Calculated properties

1. Bi<sub>2</sub>MnAlO<sub>6</sub> (#123): DFT-LDA enthalpy of formation -2.0 eV/atom
2. PtNi<sub>3</sub>Al<sub>4</sub> (#123): DFT (PBEsol) enthalpy of formation -0.7 eV/atom
3. Sc<sub>4</sub>InGaN<sub>6</sub> (#8): TPSS (remark: doubtful: it includes the strain energy of another functional's geometry) enthalpy of formation -1.3 eV/atom
4. CoNiCu (#107): DFT-LDA enthalpy of formation 0.1 eV/atom
5. MnMoO<sub>3</sub>F<sub>2</sub> (#63): PBE+U enthalpy of formation -2.4 eV/atom
6. HfTa<sub>5</sub>C<sub>6</sub> (#164): r2SCAN meta-GGA enthalpy of formation -0.8 eV/atom
7. ScInSi<sub>2</sub>O<sub>7</sub> (#5): SevenNet-0 (machine-learned potential) enthalpy of formation -2.7 eV/atom
8. Mo4S7Se (Cm): MACE-MPA-0+D3(BJ) (machine-learned potential) enthalpy of formation -1.0 eV/atom
9. Pt<sub>2</sub>GaSb (#31): DFT (PBEsol) enthalpy of formation -0.5 eV/atom
10. Sr<sub>2</sub>ZrHfO<sub>6</sub> (#124): DFT (PBE) enthalpy of formation -3.4 eV/atom
11. CoPd2NiGe4 (Pm): DFT-LDA enthalpy of formation -0.4 eV/atom
12. ScGaAl4N6 (Cm): DFT (PBEsol) enthalpy of formation -1.4 eV/atom